Simulation summary

3C-aluminum nitride was studied in DFT-r2SCAN (remark: signs depend on the cell's orientation), where its Pockels tensor component r41 (electronic part) equals 0.01 pm/V. Within DFT-r2SCAN, Mg2SeS (P-4m2) (remark: signs depend on the cell's orientation) is found to have a Pockels tensor component r51 (electronic part) of -0.59 pm/V and a Pockels tensor component r13 (electronic part) of -0.59 pm/V. bertrandite Be4Si2O9H2 was studied in DFT-r2SCAN (remark: signs depend on the cell's orientation), where its Pockels tensor component r33 (electronic part) equals 0.09 pm/V. monoclinic Cu2SiS3 (Cc) was studied in DFT-r2SCAN (remark: signs depend on the cell's orientation), where its Pockels tensor component r51 (electronic part) equals -0.51 pm/V. Within DFT-r2SCAN, Al2AsP (P-4m2, no. 115) (remark: signs depend on the cell's orientation) is found to have a Pockels tensor component r13 (electronic part) of -1.43 pm/V and a Pockels tensor component r51 (electronic part) of -1.43 pm/V.